Formula	Space group	Method	Calculated band gap with spin-orbit coupling [eV]
YMgPt2Al2	P-3m1	r2SCAN	0.00
S8 Sb1 Ta3	P6<sub>3</sub>mc	HSE06	0.00
Se2 Te2 Ti3	C2/m	r2SCAN	0.00
Ba<sub>2</sub>CaIn<sub>2</sub>Bi<sub>4</sub> intermetallic	C2/m	r²SCAN+rVV10	0.00
Ni<sub>9</sub>ZnSn<sub>2</sub> intermetallic	P4/mmm	r2SCAN	0.00
PtCu intermetallic	P4/mmm	r2SCAN	0.00
Ta<sub>5</sub>Nb<sub>4</sub>Al intermetallic	C2/m	r2SCAN	0.00
Y6Sn2BiTe3	C2/m	r²SCAN+rVV10	0.00
ordered Ta<sub>0.5</sub>Nb<sub>0.5</sub>Mo<sub>3</sub>	Amm2	r2SCAN	0.00
Sc3SbN2	P63/mmc	HSE06	0.00
Y3BiSe	Pnma	r²SCAN+rVV10	0.00
gold tin antimonide (Au<sub>4</sub>SnSb<sub>2</sub>)	C2/c	HSE06	0.00
platinum iridium sulfide (Pt<sub>3</sub>IrS<sub>8</sub>)	R-3m	r²SCAN+rVV10	0.00
Sr<sub>2</sub>Ir<sub>5</sub>Zn<sub>12</sub> intermetallic	R-3m	r2SCAN	0.00
Ba7Bi3O2	I4/mmm	r²SCAN+rVV10	0.00
Hf2NbIr	P4/mmm	r2SCAN	0.00
YbAgSb	Pnma	HSE06	0.00
scandium magnesium antimonide (Sc<sub>4</sub>MgSb<sub>5</sub>)	Immm	r²SCAN+rVV10	0.00
TiCoPtIn	F-43m	r2SCAN	0.00
La<sub>2</sub>Cu<sub>5</sub>Au<sub>5</sub> intermetallic	Pmmm	r2SCAN	0.00
TaV<sub>2</sub>Rh intermetallic	P4<sub>2</sub>/mmc	r2SCAN	0.00
CaLa4Sn15	P4/mmm	r2SCAN	0.00
iridium gold antimonide (IrAuSb<sub>4</sub>)	P2<sub>1</sub>/c	HSE06	0.00
Cu1 O1 Sb1 Te1	Pbcm	r2SCAN	0.00